Computed values

KBiP2S6 in P2_1, monoclinic by r2SCAN => 44 component of the elastic stiffness tensor in Voigt notation 14.6 GPa, 55 component of the elastic stiffness tensor in Voigt notation 10.7 GPa, 66 component of the elastic stiffness tensor in Voigt notation 10.0 GPa, 15 component of the elastic stiffness tensor in Voigt notation 0.4 GPa, 25 component of the elastic stiffness tensor in Voigt notation 0.3 GPa, 35 component of the elastic stiffness tensor in Voigt notation 4.7 GPa
BaPtO3 in P63mc by r2SCAN => 11 component of the elastic stiffness tensor in Voigt notation 115 GPa, 12 component of the elastic stiffness tensor in Voigt notation 41.2 GPa, 13 component of the elastic stiffness tensor in Voigt notation 28.7 GPa, 33 component of the elastic stiffness tensor in Voigt notation 237 GPa, 44 component of the elastic stiffness tensor in Voigt notation 10.4 GPa
CaAgScF6 in P4_2nm, tetragonal by r2SCAN => 11 component of the elastic stiffness tensor in Voigt notation 78.7 GPa, 12 component of the elastic stiffness tensor in Voigt notation 65.1 GPa, 13 component of the elastic stiffness tensor in Voigt notation 59.7 GPa, 33 component of the elastic stiffness tensor in Voigt notation 119 GPa, 44 component of the elastic stiffness tensor in Voigt notation 10.3 GPa, 66 component of the elastic stiffness tensor in Voigt notation 54.7 GPa
Cu3PSe3S in Cm, monoclinic by r2SCAN => 11 component of the elastic stiffness tensor in Voigt notation 121 GPa, 12 component of the elastic stiffness tensor in Voigt notation 39.9 GPa, 13 component of the elastic stiffness tensor in Voigt notation 64.3 GPa, 22 component of the elastic stiffness tensor in Voigt notation 127 GPa, 23 component of the elastic stiffness tensor in Voigt notation 64.3 GPa, 33 component of the elastic stiffness tensor in Voigt notation 100 GPa
Ag3Ge5P6 in I-43m, cubic by r2SCAN => 11 component of the elastic stiffness tensor in Voigt notation 110 GPa, 12 component of the elastic stiffness tensor in Voigt notation 55.3 GPa, 44 component of the elastic stiffness tensor in Voigt notation 53.1 GPa
Sr2CaP2 in Cmc2_1, orthorhombic by r2SCAN+rVV10 and r2SCAN => 44 component of the elastic stiffness tensor in Voigt notation 24.6 GPa, 55 component of the elastic stiffness tensor in Voigt notation 29.3 GPa, 66 component of the elastic stiffness tensor in Voigt notation 26.2 GPa
rubidium zinc phosphate in P2_1, monoclinic by r2SCAN => 44 component of the elastic stiffness tensor in Voigt notation 27.1 GPa, 55 component of the elastic stiffness tensor in Voigt notation 23.1 GPa, 66 component of the elastic stiffness tensor in Voigt notation 17.7 GPa, 15 component of the elastic stiffness tensor in Voigt notation 2.8 GPa, 25 component of the elastic stiffness tensor in Voigt notation -6.1 GPa, 35 component of the elastic stiffness tensor in Voigt notation 2.2 GPa
Ag2CdSnSeS3 in Cm, monoclinic by r2SCAN+rVV10 and r2SCAN => 46 component of the elastic stiffness tensor in Voigt notation 0.1 GPa
RbBi(SCN)4 in P21212 by r2SCAN => 11 component of the elastic stiffness tensor in Voigt notation 17.7 GPa, 12 component of the elastic stiffness tensor in Voigt notation 10.5 GPa, 13 component of the elastic stiffness tensor in Voigt notation 5.7 GPa, 22 component of the elastic stiffness tensor in Voigt notation 41.2 GPa, 23 component of the elastic stiffness tensor in Voigt notation 0.4 GPa, 33 component of the elastic stiffness tensor in Voigt notation 21.9 GPa
CaMn4O6 in P2_1, monoclinic by r2SCAN+U and HSE06 => 44 component of the elastic stiffness tensor in Voigt notation 64.6 GPa, 55 component of the elastic stiffness tensor in Voigt notation 60.7 GPa, 66 component of the elastic stiffness tensor in Voigt notation 52.9 GPa, 15 component of the elastic stiffness tensor in Voigt notation -25.1 GPa, 25 component of the elastic stiffness tensor in Voigt notation -15.6 GPa, 35 component of the elastic stiffness tensor in Voigt notation -24.7 GPa
sodalite-type Li4Be3(PO4)3Br by r2SCAN => 11 component of the elastic stiffness tensor in Voigt notation 123 GPa, 12 component of the elastic stiffness tensor in Voigt notation 48.6 GPa, 44 component of the elastic stiffness tensor in Voigt notation 54.1 GPa
orthorhombic silver aluminate by r2SCAN => 44 component of the elastic stiffness tensor in Voigt notation 37.4 GPa, 55 component of the elastic stiffness tensor in Voigt notation 24.5 GPa, 66 component of the elastic stiffness tensor in Voigt notation 31.0 GPa
Zn3InAlSe6 in R3 by r2SCAN+rVV10 and r2SCAN => 11 component of the elastic stiffness tensor in Voigt notation 78.6 GPa, 12 component of the elastic stiffness tensor in Voigt notation 34.5 GPa, 13 component of the elastic stiffness tensor in Voigt notation 24.4 GPa, 33 component of the elastic stiffness tensor in Voigt notation 104 GPa, 44 component of the elastic stiffness tensor in Voigt notation 21.6 GPa, 14 component of the elastic stiffness tensor in Voigt notation 0.0 GPa
Cu3VSeS3 in R3m, rhombohedral by r2SCAN => 11 component of the elastic stiffness tensor in Voigt notation 77.8 GPa, 12 component of the elastic stiffness tensor in Voigt notation 25.1 GPa, 13 component of the elastic stiffness tensor in Voigt notation 31.6 GPa, 33 component of the elastic stiffness tensor in Voigt notation 75.3 GPa, 44 component of the elastic stiffness tensor in Voigt notation 33.0 GPa, 14 component of the elastic stiffness tensor in Voigt notation 7.2 GPa
Nd3CuSnS7 in P6_3, hexagonal by r2SCAN => 11 component of the elastic stiffness tensor in Voigt notation 112 GPa, 12 component of the elastic stiffness tensor in Voigt notation 36.4 GPa, 13 component of the elastic stiffness tensor in Voigt notation 50.5 GPa, 33 component of the elastic stiffness tensor in Voigt notation 52.3 GPa, 44 component of the elastic stiffness tensor in Voigt notation 33.5 GPa
KLaGeS4 in P21 by r2SCAN+rVV10 and r2SCAN => 46 component of the elastic stiffness tensor in Voigt notation -0.5 GPa
Th3P4-type Th3As4 by r2SCAN+rVV10 and r2SCAN => 11 component of the elastic stiffness tensor in Voigt notation 187 GPa, 12 component of the elastic stiffness tensor in Voigt notation 63.5 GPa, 44 component of the elastic stiffness tensor in Voigt notation 54.8 GPa
CuZnV2O7 in C2, monoclinic by r2SCAN and HSE06 => 11 component of the elastic stiffness tensor in Voigt notation 64.1 GPa, 12 component of the elastic stiffness tensor in Voigt notation 43.0 GPa, 13 component of the elastic stiffness tensor in Voigt notation 43.7 GPa, 22 component of the elastic stiffness tensor in Voigt notation 147 GPa, 23 component of the elastic stiffness tensor in Voigt notation 77.1 GPa, 33 component of the elastic stiffness tensor in Voigt notation 151 GPa
Ti3O3N2 in Cm, monoclinic by r2SCAN => 44 component of the elastic stiffness tensor in Voigt notation 130 GPa, 55 component of the elastic stiffness tensor in Voigt notation 88.1 GPa, 66 component of the elastic stiffness tensor in Voigt notation 54.1 GPa, 15 component of the elastic stiffness tensor in Voigt notation 7.2 GPa, 25 component of the elastic stiffness tensor in Voigt notation 3.3 GPa, 35 component of the elastic stiffness tensor in Voigt notation -1.3 GPa
MgHg2Te3 in Cc by r2SCAN+rVV10 and r2SCAN => 44 component of the elastic stiffness tensor in Voigt notation 11.2 GPa, 55 component of the elastic stiffness tensor in Voigt notation 11.3 GPa, 66 component of the elastic stiffness tensor in Voigt notation 15.0 GPa, 15 component of the elastic stiffness tensor in Voigt notation 5.1 GPa, 25 component of the elastic stiffness tensor in Voigt notation -5.5 GPa, 35 component of the elastic stiffness tensor in Voigt notation -0.3 GPa
Cu2FeSiSe4 in I-42m, tetragonal by r2SCAN and PBEsol+U => 11 component of the elastic stiffness tensor in Voigt notation 96.1 GPa, 12 component of the elastic stiffness tensor in Voigt notation 64.5 GPa, 13 component of the elastic stiffness tensor in Voigt notation 57.8 GPa, 33 component of the elastic stiffness tensor in Voigt notation 93.8 GPa, 44 component of the elastic stiffness tensor in Voigt notation 38.2 GPa, 66 component of the elastic stiffness tensor in Voigt notation 42.8 GPa
BaCaMgAsP in Cmc2_1, orthorhombic by r2SCAN+rVV10 and r2SCAN => 11 component of the elastic stiffness tensor in Voigt notation 104 GPa, 12 component of the elastic stiffness tensor in Voigt notation 38.6 GPa, 13 component of the elastic stiffness tensor in Voigt notation 26.0 GPa, 22 component of the elastic stiffness tensor in Voigt notation 88.4 GPa, 23 component of the elastic stiffness tensor in Voigt notation 30.8 GPa, 33 component of the elastic stiffness tensor in Voigt notation 54.0 GPa
silicon monotelluride in C2, monoclinic by r2SCAN+rVV10 and r2SCAN => 44 component of the elastic stiffness tensor in Voigt notation 2.8 GPa, 55 component of the elastic stiffness tensor in Voigt notation 14.1 GPa, 66 component of the elastic stiffness tensor in Voigt notation 4.3 GPa, 15 component of the elastic stiffness tensor in Voigt notation -3.2 GPa, 25 component of the elastic stiffness tensor in Voigt notation 1.1 GPa, 35 component of the elastic stiffness tensor in Voigt notation 1.0 GPa
Ag2GeTe2Se in Cmc2_1, orthorhombic by r2SCAN+rVV10 and r2SCAN => 44 component of the elastic stiffness tensor in Voigt notation 9.3 GPa, 55 component of the elastic stiffness tensor in Voigt notation 12.6 GPa, 66 component of the elastic stiffness tensor in Voigt notation 12.3 GPa
Ti2VO4 in Fdd2, orthorhombic by r2SCAN+U and HSE06 => 11 component of the elastic stiffness tensor in Voigt notation 279 GPa, 12 component of the elastic stiffness tensor in Voigt notation 131 GPa, 13 component of the elastic stiffness tensor in Voigt notation 142 GPa, 22 component of the elastic stiffness tensor in Voigt notation 215 GPa, 23 component of the elastic stiffness tensor in Voigt notation 104 GPa, 33 component of the elastic stiffness tensor in Voigt notation 385 GPa
Cu2ZnSiTeSe3 in Cm, monoclinic by r2SCAN => 11 component of the elastic stiffness tensor in Voigt notation 118 GPa, 12 component of the elastic stiffness tensor in Voigt notation 32.9 GPa, 13 component of the elastic stiffness tensor in Voigt notation 54.4 GPa, 22 component of the elastic stiffness tensor in Voigt notation 110 GPa, 23 component of the elastic stiffness tensor in Voigt notation 54.9 GPa, 33 component of the elastic stiffness tensor in Voigt notation 91.9 GPa
indium monotelluride in P-6m2, hexagonal by r2SCAN+rVV10 and r2SCAN => 11 component of the elastic stiffness tensor in Voigt notation 56.6 GPa, 12 component of the elastic stiffness tensor in Voigt notation 18.8 GPa, 13 component of the elastic stiffness tensor in Voigt notation 10.7 GPa, 33 component of the elastic stiffness tensor in Voigt notation 27.5 GPa, 44 component of the elastic stiffness tensor in Voigt notation 9.4 GPa
Co3CrSe4 in P-43m, cubic by r2SCAN+U and HSE06 => 44 component of the elastic stiffness tensor in Voigt notation 16.3 GPa, 55 component of the elastic stiffness tensor in Voigt notation 18.1 GPa, 66 component of the elastic stiffness tensor in Voigt notation 19.5 GPa, 15 component of the elastic stiffness tensor in Voigt notation -0.6 GPa, 25 component of the elastic stiffness tensor in Voigt notation -3.4 GPa, 35 component of the elastic stiffness tensor in Voigt notation -1.5 GPa
Li2CdSiO4 in Pmn2_1, orthorhombic by r2SCAN => 44 component of the elastic stiffness tensor in Voigt notation 29.7 GPa, 55 component of the elastic stiffness tensor in Voigt notation 49.2 GPa, 66 component of the elastic stiffness tensor in Voigt notation 52.1 GPa
ZnGa2Se2S2 in C2, monoclinic by r2SCAN => 44 component of the elastic stiffness tensor in Voigt notation 41.5 GPa, 55 component of the elastic stiffness tensor in Voigt notation 18.6 GPa, 66 component of the elastic stiffness tensor in Voigt notation 40.1 GPa, 15 component of the elastic stiffness tensor in Voigt notation -1.5 GPa, 25 component of the elastic stiffness tensor in Voigt notation -0.1 GPa, 35 component of the elastic stiffness tensor in Voigt notation 0.7 GPa
AgInTeSe in I212121 by r2SCAN+rVV10 and r2SCAN => 44 component of the elastic stiffness tensor in Voigt notation 17.3 GPa, 55 component of the elastic stiffness tensor in Voigt notation 17.6 GPa, 66 component of the elastic stiffness tensor in Voigt notation 19.7 GPa
Na2MgSiO4 in Pc, monoclinic by r2SCAN => 11 component of the elastic stiffness tensor in Voigt notation 126 GPa, 12 component of the elastic stiffness tensor in Voigt notation 35.6 GPa, 13 component of the elastic stiffness tensor in Voigt notation 62.6 GPa, 22 component of the elastic stiffness tensor in Voigt notation 126 GPa, 23 component of the elastic stiffness tensor in Voigt notation 76.5 GPa, 33 component of the elastic stiffness tensor in Voigt notation 127 GPa